Computed values

According to r²SCAN+rVV10, AlMe2(OiPr) adsorbed on hydroxylated wurtzite ZnO(0001), with 5.6 bridging OH per nm² (adsorbed without dissociation, 0.92/nm²) (remark: the slab has an unscreened polarization field; a bond of the surface opens) has a deformation energy of the surface of 1.50 eV, a deformation energy of the adsorbate of 1.55 eV, an interaction energy of the deformed adsorbate and surface of -6.12 eV and a nonlocal dispersion term of the adsorption energy of -0.62 eV.

According to r²SCAN+rVV10, HBr adsorbate on the (110) face of fluorinated rutile GeO2, 5.6 terminal F/nm² and 5.6 bridging F/nm² (adsorbed without dissociation, 0.93/nm²) has a deformation energy of the surface of 0.01 eV, a deformation energy of the adsorbate of 0.00 eV, an interaction energy of the deformed adsorbate and surface of -0.28 eV, a nonlocal dispersion term of the adsorption energy of -0.12 eV, a zero-point energy change on adsorption of 0.03 eV and a highest harmonic wavenumber of the adsorbate of 2593 cm-1.

At the r²SCAN+rVV10 level, SiH3(NiPr2) on pristine TiN(111) with an outermost Ti layer (adsorbed without dissociation, 1.08/nm²) (remark: the slab's magnetism is unchecked; the slab's magnetism is probably much exaggerated; at best metastable, as a reacted form is lower in r2SCAN+rVV10) shows a deformation energy of the surface of 0.11 eV, a deformation energy of the adsorbate of 2.22 eV, an interaction energy of the deformed adsorbate and surface of -5.39 eV and a nonlocal dispersion term of the adsorption energy of -0.75 eV.

At the r²SCAN+rVV10 level, atomic N adsorbed on fluorinated α-Al2O3(1-102), with 8.2 terminal F and 8.2 bridging F per nm² (coverage of 0.82 nm⁻²) (remark: the surface is metastable, as it has a lower form) shows a deformation energy of the surface of 0.00 eV, an interaction energy of the deformed adsorbate and surface of -0.09 eV, a nonlocal dispersion term of the adsorption energy of -0.06 eV and a zero-point energy change on adsorption of 0.01 eV.